crystal & space group & case & theory & remark & result \\
\hline
Ge₇Si & P3m1 & Al at the Si position, 1 in 4 & DFT-PBEsol & - & calculated HOMO-LUMO gap 0.000 eV \\
WMoSe₄ & P6̄m2 & neutral W vacancy, 24-atom cell & optB86b-vdW & - & calculated HOMO-LUMO gap 0.000 eV \\
GeSi₇ & P3m1 & neutral interstitial Si, 32-atom cell & DFT-PBE & - & calculated HOMO-LUMO gap 0.000 eV \\
GaAlAsSb & P3m1 & Ti substituting for Al, 1 in 9 & SCAN & doubtful: the moment doesn't fit the electron count, so bands are partly filled on this k-mesh & calculated HOMO-LUMO gap 0.000 eV \\
Ga₃P₂As & P1 & neutral P vacancy (site 3 of 4), 24-atom cell & DFT-PBEsol & - & calculated HOMO-LUMO gap 0.000 eV \\
Pb₂Sn₄Se₃Te₃ & P2/m & Au at the Sn position (site 2 of 2), 1 in 8 & DFT-r2SCAN & - & calculated HOMO-LUMO gap 0.000 eV \\
TiSn₂S₂Se₄ & P3m1 & - & PBE+D3(BJ) & - & calculated HOMO-LUMO gap 0.000 eV \\
Na₂TaNbO₆ & C2 & Hg at the Na position (site 2 of 2), 25% Hg & DFT-HSE06 & - & calculated HOMO-LUMO gap 1.186 eV; cell spin magnetic moment 1 Bohr magnetons; largest atomic spin magnetic moment 0.447 Bohr magnetons \\
Pb2SSe & P4mm & Sn substituting for Pb (next to 2 S and 4 Se), 1 in 16 & DFT (LDA) & - & calculated HOMO-LUMO gap 0.178 eV \\
MgTiN₂ & Pnma & vanadium at the Ti position, 25% V & DFT-PBEsol & doubtful: the moment doesn't fit the electron count, so bands are partly filled on this k-mesh & calculated HOMO-LUMO gap 0.000 eV \\
In₂PAs & R3m & under +3% of biaxial strain in the (0001) plane ({111} on the underlying cubic axes) & PBE+D3 & - & calculated HOMO-LUMO gap 0.061 eV \\
GeSb2Se2Te2 & R3m & - & DFT-PBE & - & calculated HOMO-LUMO gap 0.069 eV \\
Mg₄ZrSnO₈ & P2/m & Bi at the Mg position (site 2 of 2), 25% Bi & DFT-HSE06 & - & calculated HOMO-LUMO gap 0.000 eV \\
Mo₄S₅Se₃ & P3m1 & - & DFT (LDA) & - & calculated HOMO-LUMO gap 0.077 eV \\
Pb₂SnS₃ & P2₁/m & Ag at the Pb position (site 2 of 2), 1 in 8 & DFT-PBE & - & calculated HOMO-LUMO gap 0.000 eV \\
Zn₆S₄SeTe & P3m1 & - & AM05 & - & calculated HOMO-LUMO gap 0.177 eV \\
corundum-type In₂O₃ & R3̄c & Zn at the In position, 1 in 12 & PBEsol0 & - & calculated HOMO-LUMO gap 0.000 eV; cell spin magnetic moment 1 Bohr magnetons; largest atomic spin magnetic moment 0.168 Bohr magnetons \\
WS₂ & - & neutral antisite S on the W sublattice in a sheet, 36-atom cell & HSEsol & - & calculated HOMO-LUMO gap 0.871 eV \\
ZrTiS3Se & P3m1 & Hf substituting for Zr, 1 in 4 & DFT (LDA) & - & calculated HOMO-LUMO gap 0.000 eV \\
SiGe & I4̄m2 & neutral Ge vacancy (next to 2 Ge and 2 Si), 30-atom cell & GFN1-xTB (tight binding) & - & calculated HOMO-LUMO gap 0.000 eV \\
Pb₂Sn₂S₃Se & P1 & neutral antisite S on the Se sublattice, 32-atom cell & DFT-PBE & doubtful: the k-points may have missed a band edge, or a crossing of bands & calculated HOMO-LUMO gap 0.055 eV \\
C & Fmmm & neutral interstitial C, 24-atom cell & r2SCAN+rVV10 & - & calculated HOMO-LUMO gap 0.000 eV \\
NaMo3Se3 & P63/m & Li substituting for Na, 1 in 4 & DFT-r2SCAN & - & calculated HOMO-LUMO gap 0.000 eV \\
Al₂BAs₃ & P3m1 & Si at the B position (site 2 of 2), 1 in 6 & DFT-PBE & - & calculated HOMO-LUMO gap 0.000 eV \\